DFT results

Zn3Sn (space group Pmmn), Ga at the Zn position (GaZn) (next to 3 Sn and 7 Zn), with 8.33% gallium
functional: DFT (PBE)
density of states within about 0.4 eV of the Fermi level: 0.342 states/eV per atom

(010) Ti3Cu2Al surface (space group Pmmn), film 12.5 angstroms in thickness
functional: DFT (r2SCAN)
work function: 3.65 eV

MoReS2Te2 (space group Imm2), P at the S position (PS) (next to 1 Mo and 2 Re), with 25% phosphorus
functional: DFT (PBE)
density of states within about 0.4 eV of the Fermi level: 0.531 states/eV per atom

InP (indium monophosphide) (space group P63/mmc), (10-10) surface, film 10.1 angstroms in thickness
functional: DFT (PBE)
mean distance to the nearest neighbour: 2.753 Å
distance between the film's outermost nuclei: 9.063 Å
shortest distance between two atoms: 2.734 Å